Q: What does r²SCAN give for NiCu2Au4 (I4/mmm)?
A: The resistivity times mean free path along worst axis is 12.2 ×10⁻¹⁶ Ω m².

Q: What does r²SCAN give for SrMg2Ga (P4/nmm, No. 129)?
A: The resistivity times mean free path along worst axis is 72.1 ×10⁻¹⁶ Ω m².

Task: estimate the r²SCAN result for MgAu5Zn (P4/mmm, No. 123).
Answer: resistivity times mean free path along worst axis 11.7 ×10⁻¹⁶ Ω m²

Q: What does r2SCAN+rVV10 give for Sr2Eu2P2O (I4/mmm)?
A: The resistivity times mean free path along worst axis is 446 ×10⁻¹⁶ Ω m² and the spin polarisation of current is 21 %.

Q: What does r²SCAN give for HfZr3C2Sb2 (P3m1)?
A: The resistivity times mean free path along worst axis is 20.7 ×10⁻¹⁶ Ω m².

Q: What does r2SCAN+rVV10 give for La4AuTeSe2 (P2/m, No. 10)?
A: The resistivity times mean free path along worst axis is 34.5 ×10⁻¹⁶ Ω m² and the spin polarisation of current is -4 %.

Q: What does r²SCAN give for ZrNb3Rh6 (P21/m, No. 11)?
A: The resistivity times mean free path along worst axis is 26.1 ×10⁻¹⁶ Ω m².

Task: estimate the r²SCAN result for Sc3Ru2Cu (P4/mmm).
Answer: resistivity times mean free path along worst axis 12.6 ×10⁻¹⁶ Ω m²

Task: estimate the r²SCAN result for CaZnGa6 (P4/mmm, No. 123).
Answer: resistivity times mean free path along worst axis 32.7 ×10⁻¹⁶ Ω m²

Q: What does r2SCAN+rVV10 give for Sr4SbAs2 (I-42d, No. 122)?
A: The resistivity times mean free path along worst axis is 38.1 ×10⁻¹⁶ Ω m².

Task: estimate the r²SCAN result for LaPtAuSi2 (P4/nmm, No. 129).
Answer: resistivity times mean free path along worst axis 41.5 ×10⁻¹⁶ Ω m²

Task: estimate the r²SCAN result for Ti5Co6Pd (Cmmm, No. 65).
Answer: resistivity times mean free path along worst axis 36.5 ×10⁻¹⁶ Ω m²

Task: estimate the r²SCAN result for Sr2YPd9 (R-3m, No. 166).
Answer: resistivity times mean free path along worst axis 31.9 ×10⁻¹⁶ Ω m²

Task: estimate the r²SCAN result for Y2FeIrGa4 (Amm2, No. 38).
Answer: resistivity times mean free path along worst axis 49.0 ×10⁻¹⁶ Ω m²

Task: estimate the r²SCAN result for Hf2Ni6Al (P-3m1, No. 164).
Answer: resistivity times mean free path along worst axis 18.3 ×10⁻¹⁶ Ω m²

Q: What does r²SCAN give for WAlSi (Fdd2)?
A: The resistivity times mean free path along worst axis is 19.5 ×10⁻¹⁶ Ω m².

Task: estimate the r²SCAN result for Ca6Ag2Sn7 (C2/m, No. 12).
Answer: resistivity times mean free path along worst axis 278 ×10⁻¹⁶ Ω m²

Q: What does r²SCAN give for WRh5 (Amm2, No. 38)?
A: The resistivity times mean free path along worst axis is 18.8 ×10⁻¹⁶ Ω m².

Q: What does r²SCAN give for Cu5AlP (P4/mmm, No. 123)?
A: The resistivity times mean free path along worst axis is 10.6 ×10⁻¹⁶ Ω m².

Task: estimate the r²SCAN result for BaLa3 (P4/mmm).
Answer: resistivity times mean free path along worst axis 39.5 ×10⁻¹⁶ Ω m²

Q: What does r²SCAN give for Hf3CuZn12 (P4/mmm)?
A: The resistivity times mean free path along worst axis is 31.8 ×10⁻¹⁶ Ω m².

Task: estimate the r²SCAN result for Zr2Co2Zn3 (C2/m, No. 12).
Answer: resistivity times mean free path along worst axis 27.8 ×10⁻¹⁶ Ω m²

Q: What does r²SCAN give for SrNi5Si3 (Cmcm)?
A: The resistivity times mean free path along worst axis is 24.4 ×10⁻¹⁶ Ω m².

Task: estimate the r²SCAN result for Mg6Pt2In (Immm, No. 71).
Answer: resistivity times mean free path along worst axis 18.3 ×10⁻¹⁶ Ω m²